First-principles data

Within r2SCAN meta-GGA, a vanadium substitutional on Ta in ferroelectric LiO$_{3}$Ta is found to have an unpaired-electron count n$_{unp}$ at a net charge of -3 of 3, a local magnetic moment on the V atom in charge state +3, within its PAW sphere of -0.03 μB, a local magnetic moment on the V atom in charge state -1, within its PAW sphere of 0.95 μB, a local magnetic moment on the V atom in charge state -2, within its PAW sphere of 1.77 μB and a local magnetic moment on the V atom in charge state -3, within its PAW sphere of 2.31 μB.
A Pb substitutional on In in Al$_{3}$As$_{4}$In in P-43m (an ordered alloy) was studied in r2SCAN meta-GGA, where its unpaired-electron count n$_{unp}$ at a net charge of +1 equals 0.0, its unpaired-electron count n$_{unp}$ at a net charge of 0 equals 1, its unpaired-electron count n$_{unp}$ at a net charge of -1 equals 0.0 and its local magnetic moment on the Pb atom in charge state 0, within its PAW sphere equals 0.10 μB.
Within r2SCAN meta-GGA, a Rh substitutional on Pb in O$_{6}$Pb$_{2}$TiZr in R3m (on the 3a site with 9 O neighbours at a mean 2.77 Å) (remark: the spin is unsure) is found to have an unpaired-electron count n$_{unp}$ at a net charge of +4 of 3, an unpaired-electron count n$_{unp}$ at a net charge of +2 of 1, an unpaired-electron count n$_{unp}$ at a net charge of +1 of 0.0, an unpaired-electron count n$_{unp}$ at a net charge of 0 of 1, an unpaired-electron count n$_{unp}$ at a net charge of -1 of 0.0 and a local magnetic moment on the Rh atom in charge state +4, within its PAW sphere of 1.64 μB.
Within r²SCAN+rVV10, a Nb substitutional on Zn in MgSe$_{2}$Zn in P-4m2 (an ordered alloy) (remark: the spin is unsure) is found to have an unpaired-electron count n$_{unp}$ at a net charge of +3 of 0.0, an unpaired-electron count n$_{unp}$ at a net charge of +2 of 1, an unpaired-electron count n$_{unp}$ at a net charge of +1 of 2, an unpaired-electron count n$_{unp}$ at a net charge of 0 of 3, a local magnetic moment on the Nb atom in charge state +2, within its PAW sphere of 0.74 μB and a local magnetic moment on the Nb atom in charge state +1, within its PAW sphere of 1.46 μB.
The Mo interstitial in 2H-Se$_{2}$W was studied in r²SCAN+rVV10 (remark: the spin is unsure; a lower state may be missing), where its unpaired-electron count n$_{unp}$ at a net charge of +3 equals 3, its unpaired-electron count n$_{unp}$ at a net charge of +2 equals 4, its unpaired-electron count n$_{unp}$ at a net charge of 0 equals 4 and its unpaired-electron count n$_{unp}$ at a net charge of -1 equals 3.
C on O's site in ZrSiO4 in I41/amd was studied in r2SCAN meta-GGA (remark: the spin is unsure), where its unpaired-electron count n$_{unp}$ at a net charge of -2 equals 0.0.
Interstitial P in orthorhombic YF3 in Pnma was studied in r2SCAN meta-GGA (remark: the spin is unsure; a lower state may be missing), where its unpaired-electron count n$_{unp}$ at a net charge of +5 equals 0.0, its unpaired-electron count n$_{unp}$ at a net charge of +3 equals 0.0, its unpaired-electron count n$_{unp}$ at a net charge of +1 equals 0.0, its unpaired-electron count n$_{unp}$ at a net charge of 0 equals 1, its unpaired-electron count n$_{unp}$ at a net charge of -1 equals 0.0 and its unpaired-electron count n$_{unp}$ at a net charge of -3 equals 0.0.
A Rh substitutional on As in alpha-As$_{2}$Se$_{3}$ (on the 4e site with 3 Se neighbours at a mean 2.42 Å) was studied in r²SCAN+rVV10 (remark: the spin is unsure), where its unpaired-electron count n$_{unp}$ at a net charge of +1 equals 1, its unpaired-electron count n$_{unp}$ at a net charge of 0 equals 0.0, its unpaired-electron count n$_{unp}$ at a net charge of -1 equals 1, its unpaired-electron count n$_{unp}$ at a net charge of -3 equals 1, its unpaired-electron count n$_{unp}$ at a net charge of -4 equals 0.0 and its local magnetic moment on the Rh atom in charge state -1, within its PAW sphere equals 0.51 μB.